Simulation summary

rVV10 predicts that monoclinic Sn2ZrF8 (space group C2/m) (biaxially strained by +1.2% in the (001) plane) has a calculated smallest direct gap of 3.941 eV.

GAM predicts that tetragonal IrCuAl2 (space group P4/mmm) (remark: without LO-TO splitting) has a highest optical phonon frequency at Γ of 389 1/cm.

AM05 gives tetragonal ScZrN2 (space group P4/mmm) (uniaxial [110] strain of -0.5%) a calculated energy band gap of 0.0 eV.

r2SCAN gives Ir3Ru (space group P4/mmm) a volume of 14 Å³/atom.

PBEsol on HSE06 bands + SOC predicts that rhombohedral ordered Mg0.5Cd0.5O (space group R-3m) has an electron mobility (directional average, 300 K) of 295.4 cm2/V·s, a μn (⊥ c, T = 300 K) of 274.6 cm2/V·s and a c-axis electron mobility at 300 K of 337.1 cm2/V·s.

LDA predicts that monoclinic Mg2C3 (space group C2/m) ((100) plane strained biaxially by +3%, remaining dimensions unchanged) has a calculated energy band gap of 1.3 eV.

r2SCAN gives tetragonal CuTaN2 (space group P4/mmm) an electronic density of states near the Fermi level (within about 0.2 eV) of 0.383 states/eV per atom, an average vF of 5.820 10⁵ m/s, a ħω_p (directional average) of 6.550 eV, an intraband plasma frequency ωp (E ∥ ab) of 6.785 eV, a free-carrier plasma energy in the c direction of 6.051 eV and a ⟨ρλ⟩ (orientational average) of 8.193 10⁻¹⁶ Ω m².

TPSS gives tetragonal HfAsSb (space group P4/nmm) an electronic density of states near the Fermi level (within about 0.2 eV) of 0.316 states/eV per atom.

PBEsol gives monoclinic YInSc2Ga2N6 (space group Cm) a static εr of 28.

WC predicts that tetragonal HfTiCu (space group I4mm) has a volume of 16 Å³/atom.

r2SCAN gives tetragonal Ti4AgZn (space group P4/mmm) a ρλ along the c-axis of 17.03 10⁻¹⁶ Ω m².

PBEsol gives monoclinic K3GeSe3 (space group C2/m) a heat of formation of -1.0 eV atom⁻¹.